Calculated properties

| Crystal | Symmetry | Functional | Lowest zone-center optical phonon frequency (negative if imaginary) [cm^-1] |
|---|---|---|---|
| TiNbAu | P4/nmm | PET-MAD-S 1.6 (machine-learned potential) | 79.58 |
| TiBi4 | P4/mcc | DFT-PBEsol | 24.39 |